Calculated properties

optB88-vdW//rev-vdW-DF2 predicts that the reaction Ni(Me-amd)* → Ni(CH3NC(CH2)NCH3)* + H* on Si-terminated NiSi2(111) (Me-amd: N,N'-dimethylacetamidinate) (remark: this method puts whole depositions too far uphill) has a ΔrE for separately adsorbed species of 0.92 eV.